First-principles data

Crystal & Case & Theory & Remark & Transition level above valence band of amorphous HfO2 (+1/0) [eV] \\
\hline
an O vacancy with added H near the interface of amorphous HfO2 on amorphous SiO2 (model 2) & 0.3 Å into the amorphous HfO2 from interface 1 & HISS & one site in one model; a metastable level in HSE06; the glass itself may hold the carrier; the same calculation in HSE06 missed its lab check & 5.59 \\
complex of one oxygen vacancy and 2 fluorine atoms near the a-HfO2/a-Al2O3 interface & depth in a-Al2O3 = 0.1 Å, relative to interface 1 & TASK & one site in one model; a metastable level in HSE06; includes a wider rearrangement of the stack; its depth differs with its charge; the same calculation in HSE06 missed its lab check & 0.29 \\